Calculations on the (211) face of YTh2MnC3 (space group P4/mmm) with r2SCAN meta-GGA yield a work function of 2.73 eV. With DFT (PBEsol), we obtain for a (101) slab of LiFe<sub>2</sub>Mo<sub>3</sub>N<sub>6</sub> (space group Cmcm, No. 63) a work function of 4.05 eV. With r2SCAN meta-GGA, we obtain for a (2-1-13) slab of Ti<sub>6</sub>C (space group R-3, No. 148) a work function of 3.99 eV. With r2SCAN meta-GGA, we obtain for the (110) surface of Ti5VNi4 (space group P4/m) a work function of 3.69 eV. Calculations on a (100) slab of MgIn (space group I4<sub>1</sub>/a, No. 88) with r2SCAN meta-GGA yield a work function of 3.90 eV. Calculations on the (10-12) surface of ThFe2 (space group P63/mmc) with r2SCAN meta-GGA yield a work function of 3.00 eV. Calculations on a (112) slab of TiNiP (space group Pnma, No. 62) (treated as non-magnetic) with r2SCAN meta-GGA yield a work function of 4.39 eV. With r2SCAN meta-GGA, we obtain for a (01-12) slab of Fe<sub>8</sub>Al (space group R-3, No. 148) a work function of 4.18 eV. Calculations on a (100) slab of FeCo<sub>2</sub>Ga<sub>4</sub> (space group P4/mmm, No. 123) with r2SCAN meta-GGA yield a work function of 4.13 eV. With r2SCAN meta-GGA, we obtain for the (021) surface of Li3Pt6Al (space group Cmmm) a work function of 3.60 eV. With r2SCAN meta-GGA, we obtain for the (100) surface of YMnAl4 (space group F-43m) a work function of 4.15 eV. Calculations on a (011) slab of Y<sub>12</sub>FeCo<sub>4</sub>Pb (space group Immm, No. 71) with r2SCAN meta-GGA yield a work function of 3.24 eV. With r2SCAN meta-GGA, we obtain for the (311) surface of Heusler Co2FeIn (space group Fm-3m) a work function of 4.21 eV. With r2SCAN meta-GGA, we obtain for a (100) slab of CrTi<sub>2</sub>N<sub>4</sub> (space group Fd-3m, No. 227) (alternative termination) a work function of 5.36 eV. Calculations on the (231) surface of W4Mo (space group I4/m) with r2SCAN meta-GGA yield a work function of 4.31 eV. Calculations on the (001) surface of Nb4V12BeSiB8 (space group P4/mcc) with r2SCAN meta-GGA yield a work function of 4.67 eV.